{"compound": "Q³ α-cristobalite SiO2(101) surface (4.9 SiOH nm⁻²)", "system": "band of the O-H stretch of OH bonded to Hf and O (one mode per cell) at the reacting site after the step O-HfCl3* + H2O2 → O-HfCl2(OOH)* + HCl (earlier: HfCl4 binds at O-H and loses Cl as HCl), 1.6 nm² cell", "method": "DFT-PBEsol", "remark": "not checked against measurements; the product may have lower forms", "infrared band strength per cell for out-of-plane polarisation [km/mol]": 44}